Computed values

Crystal, Space group, System, Theory, Result
CdP2, "Pna2_1, #33", "+2.4% (001) biaxial strain, out-of-plane dimension fixed", PET-OMat-S (machine-learned potential), "energy relative to the unstrained cell 10.26 meV/atom; mean in-plane stress, positive in tension 2.674 GPa"
MgZnO2, R-3m, +1.8% shear strain between [0001] and [11-20], DFT (r2SCAN), energy relative to the unstrained cell 0.726 meV/atom; shear stress 1.371 GPa
PdSe2, "P2_1/c, #14", -2% (001) biaxial strain, optB88-vdW, "energy relative to the unstrained cell 2.509 meV/atom; mean in-plane stress, positive in tension -0.957 GPa"
CdIn2GeSbAs3, "Cm, #8", uniaxial strain ∥ [010]: +1.5%, DFT (r2SCAN), "energy relative to the unstrained cell 1.370 meV/atom; uniaxial stress, positive in tension 1.019 GPa"
ZrSi2C3, "Imm2, #44", uniaxial strain ∥ [010]: -1.5%, vdW-DF, "energy relative to the unstrained cell 1.870 meV/atom; uniaxial stress, positive in tension -3.151 GPa"
LiZnPO4, "I-4, #82", uniaxial strain ∥ [100]: -0.5%, MACE-MPA-0 (machine-learned potential), "energy relative to the unstrained cell 0.059 meV/atom; uniaxial stress, positive in tension -0.298 GPa"
CsNaPdH2, "I4mm, #107", -1.5% (001) biaxial strain, r²SCAN+D3(BJ)-ATM, "energy relative to the unstrained cell 1.245 meV/atom; mean in-plane stress, positive in tension -0.623 GPa"
InAlSb2, "P-4m2, #115", "+2% (001) biaxial strain, out-of-plane dimension fixed", PBEsol+SOC, "energy relative to the unstrained cell 8.134 meV/atom; mean in-plane stress, positive in tension 1.957 GPa"
IrPtSn4, "P4/mmm, #123", "+1.6% (001) biaxial strain, out-of-plane dimension fixed", PET-OMat-S (machine-learned potential), "energy relative to the unstrained cell 7.310 meV/atom; mean in-plane stress, positive in tension 3.121 GPa"
T′-La2CuO4, -, +1% (001) biaxial strain, PET-OMAD-S (machine-learned potential), "energy relative to the unstrained cell 2.670 meV/atom; mean in-plane stress, positive in tension 2.998 GPa"
B3NP2, "Imm2, #44", uniaxial strain ∥ [001]: +1.2%, DFT-PBEsol, "energy relative to the unstrained cell 1.591 meV/atom; uniaxial stress, positive in tension 4.562 GPa"
InGa3N4, "R3m, #160", under +2.25% shear between [1-100] and [11-20], GFN1-xTB (tight binding), energy relative to the unstrained cell 1.075 meV/atom; shear stress 1.109 GPa
rock-salt MgO, -, uniaxial strain ∥ [111]: +0.75%, DFT-PBEsol, "energy relative to the unstrained cell 0.526 meV/atom; uniaxial stress, positive in tension 2.482 GPa"
W3VCN, Imm2, +3% biaxial strain in the (010) plane, PET-MAD-S 1.6 (machine-learned potential), "energy relative to the unstrained cell 32.60 meV/atom; mean in-plane stress, positive in tension 13.03 GPa"
PbSn2ZnS4, "Cm, #8", -1.5% (100) biaxial strain, r²SCAN+SOC, "energy relative to the unstrained cell 1.772 meV/atom; mean in-plane stress, positive in tension -0.749 GPa"
YScIn2N4, "P4mm, #99", +1% (001) biaxial strain, DFT-PBEsol, "energy relative to the unstrained cell 2.230 meV/atom; mean in-plane stress, positive in tension 2.752 GPa"
HfZrPtS6, "P3m1, #156", +0.75% (0001) biaxial strain, DFT (LDA), "energy relative to the unstrained cell 1.350 meV/atom; mean in-plane stress, positive in tension 1.458 GPa"
SiGe9, "I-4m2, #119", uniaxial strain ∥ [110]: -0.8%, DFT-PBEsol, "energy relative to the unstrained cell 0.431 meV/atom; uniaxial stress, positive in tension -0.762 GPa"
SrCuO2, Cmcm, -3% biaxial strain in the (010) plane, DFT (r2SCAN), "energy relative to the unstrained cell 14.17 meV/atom; mean in-plane stress, positive in tension -5.562 GPa"
Cu2HgSnSe2Te2, "Fmm2, #42", uniaxial strain ∥ [010]: -0.5%, hybrid DFT (HSE06), "energy relative to the unstrained cell 0.126 meV/atom; uniaxial stress, positive in tension -0.293 GPa"
KF, "Fm-3m, #225", +1.6% (111) biaxial strain, PBEsol+D3(BJ), "energy relative to the unstrained cell 1.242 meV/atom; mean in-plane stress, positive in tension 0.851 GPa"
RbMgH2F, "P4/mmm, #123", uniaxial strain ∥ [110]: +2.25%, DFT (LDA), "energy relative to the unstrained cell 2.030 meV/atom; uniaxial stress, positive in tension 2.220 GPa"
NbCoGa2, P4/mmm, -3% uniaxial strain along [100], MACE-MPA-0 (machine-learned potential), "energy relative to the unstrained cell 4.607 meV/atom; uniaxial stress, positive in tension -3.736 GPa"
La4SnSe3, "I4/mmm, #139", uniaxial strain ∥ [100]: +1.6%, MACE-MPA-0 (machine-learned potential), "energy relative to the unstrained cell 3.133 meV/atom; uniaxial stress, positive in tension 2.024 GPa"